First-principles data

Task: estimate the PBE+D3(BJ) result for In₄AlGaAs₂Sb₄ (space group Cm, monoclinic) (remark: doubtful: it includes the strain energy of another functional's geometry).
Answer: mixing energy relative to In₂AlAsSb₂ and In₂GaAsSb₂ in the Imm2 structure 0.350 meV/atom